DFT results

rVV10 gives substitutional Si on the Te site (Si$_{\mathrm{Te}}$) in hexagonal GaTe [P6$_{3}$/mmc] (6.25% Si substitution) a density of states within about 0.4 eV of the Fermi level of 0.108 states/eV per atom.

GAM gives the (001) face of Cu$_{6}$FePd$_{5}$ [Immm] (5.7 Å thick film) a density of states within about 0.2 eV of the Fermi level of 0.635 states/eV per atom, a spin polarisation near the Fermi level of -47.44 % and a largest spin moment on one atom of 3.279 μB.

TM gives Sc6GeS5 [C2/m] a density of states within about 0.4 eV of the Fermi level of 0.443 states/eV per atom.

r2SCAN predicts that ScInN2 [P1] has a lattice constant a of 3.555 Å, a lattice constant b of 5.507 Å and a lattice constant c of 9.372 Å.

HSE06 gives the (010) face of Cl$_{2}$HgO$_{2}$Pb$_{2}$ [C2/m] (7.8 Å thick film) an ionization potential of 6.47 eV.

r2SCAN+SOC gives TiW2 [I4/mmm] a volume of 15.9 Å³/atom.

WC predicts that Co$_{2}$Pd$_{3}$Si$_{10}$ [Immm] (remark: doubtful: it includes the strain energy of another functional's geometry) has a formation energy of -0.38 eV/atom.

HSE06 predicts that the (001) surface of CaV2O6 [C2/c] (11.1 Å film) has a calculated band gap of 4.26 eV.

r2SCAN predicts that KLa2TaO6 [R3] has a calculated widest gap near the Fermi level of 4.191 eV and a calculated gap between filled and empty levels of 4.191 eV.

r2SCAN+SOC gives the (11$\bar{2}$0) face of AlC$_{2}$Ta$_{2}$Zr$_{3}$ [P3m1] (4.7 Å thick film) a work function of 3.51 eV.

rVV10 predicts that a sheet of Br$_{2}$CY$_{2}$ [R$\bar{3}$m] (2 monolayers) has a cleavage energy of 0.31 J/m2.

r2SCAN gives substitutional Zn on the Ni site (Zn$_{\mathrm{Ni}}$) in LaNiP [P6$_{3}$/mmc] (1 out of 12) a lattice constant a of 4.012 Å, a lattice constant c of 16.65 Å, a mean distance from the doped site to its 3 nearest neighbours of 2.385 Å and a change in volume per atom of 0.932 %.

HSE06 predicts that the (110) face of FeV$_{2}$W [Fm$\bar{3}$m] (8.3 Å thick film) (remark: doubtful: it includes the strain energy of another functional's geometry) has a surface energy of 3.42 J/m2.

HSE06 predicts that substitutional Re on the Nb site (Re$_{\mathrm{Nb}}$) in fergusonite LaNbO$_{4}$ (1 out of 4) has a substitution energy of 5.37 eV.

r2SCAN predicts that substitutional Te on the Ga site (Te$_{\mathrm{Ga}}$) in GaInO$_{3}$ II (12.5% Te substitution) has a lattice constant a of 3.366 Å, a lattice constant c of 12.13 Å, a mean distance from the doped site to its 5 nearest neighbours of 2.135 Å and a change in volume per atom of 3.479 %.

BEEF-vdW gives F$_{3}$InMn [Ama2] (remark: not the ground state) a magnetic moment of 1.00 μB/atom.

HSEsol predicts that the (110) face of FePt$_{2}$W [P4/mmm] (5.8 Å thick film) has a calculated band gap of 0.00 eV.

LDA gives Zn13AgTi14O42 [R3] a largest spin moment on one atom of 0.383 μB.

HSE03 predicts that the (110) surface of Al2Se3 [Imm2] (10.9 Å film) has an electron affinity of 3.94 eV.

r2SCAN+D3(BJ)-ATM gives substitutional La on the Ba site (La$_{\mathrm{Ba}}$) (14-fold site) in Ba$_{5}$Bi$_{3}$ [P6$_{3}$/mcm] (1 out of 20) a substitution energy of 0.78 eV.

HSE06 predicts that the (100) surface of Mn2Zr2CGe2 [I4/mmm] (5.7 Å film) (remark: doubtful: it includes the strain energy of another functional's geometry) has a surface energy of 1.77 J/m2.

r2SCAN gives Au2CuZn4 [R-3m] (remark: doubtful) a density of states within about 0.4 eV of the Fermi level of 0.244 states/eV per atom.

r2SCAN+D4 predicts that Al$_{5}$As$_{6}$In [C2] has a volume of 23.5 Å³/atom.

rev-vdW-DF2 predicts that a sheet of S$_{10}$Sn$_{4}$Zr [C2/m] (2 monolayers) has an ionization potential of 6.76 eV.